## a-SiO₂ with an OH site density of 4.1 sites/nm², reaction OH* + FC6H4NH2 → C6H5FN* + H2O, 1.45 nm² periodic slab, gas held at 10 Pa
transition-state theory on optB88-vdW//r2SCAN+rVV10 results
remark: r2SCAN+rVV10 missed its lab check on sticking probabilities; one patch of a glass that a learned potential made; the slab has a lower form
common logarithm of the net per-site reaction rate in s⁻¹ at 150 °C, competition from other reactions ignored: -6.5
common logarithm of the net per-site reaction rate in s⁻¹ at 250 °C, competition from other reactions ignored: -4.8
common logarithm of the net per-site reaction rate in s⁻¹ at 350 °C, competition from other reactions ignored: -4.2
common logarithm of the net per-site reaction rate in s⁻¹ at 450 °C, competition from other reactions ignored: -3.8